Simulation summary

* Ca4IrPt (C2/c): DFT-r2SCAN unscreened plasma energy of the conduction electrons 2.68 eV, minimum unscreened ħω_p over polarizations 2.12 eV, lowest bulk plasmon energy 9.10 eV, plasmonic FOM (−Re ε/Im ε) at 633 nm 0.19, solar absorptivity of the opaque material 47 %, visible transmittance T_vis at a film thickness of 10 nm 39 %